crystal, space group, functional, electron lifetime τ(E_c + 15 eV) from G_0W_0 [fs]
Ba4SrO5, I4/m, G0W0 from r2SCAN, 1.05
tetragonal K₄TeO₅, #79, G0W0 from r2SCAN, 2.63